Simulation summary

formula & symmetry & system & method & remark & result \\
\hline
AcBr2I & Cmcm & (100) surface, 9.6 Å film & HSE06 hybrid DFT & - & mean distance to the closest neighbouring atom 3.109 Å; vertical distance between the film's topmost and bottommost nuclei 7.522 Å; shortest nearest-neighbor distance 3.031 Å \\
Ca$_3$Pt$_6$PdB$_2$ & C2/m & neutral Pt vacancy (12-fold site), 36-atom host supercell, chemical potentials taken from the elemental phases & r²SCAN+SOC & doubtful: it includes the strain energy of another functional's geometry & ΔE$_f$ 2.35 eV \\
Au$_2$Ag$_8$Zn(110) surface & C2/m & 7.8-Å-thick slab & GAM & - & work function Φ 4.03 eV \\
Ti2CoAl & R3m & (11-20) surface, 8.5 Å film & MACE-MPA-0 (machine-learned potential) & - & E$_{surf}$ 1.48 J/m² \\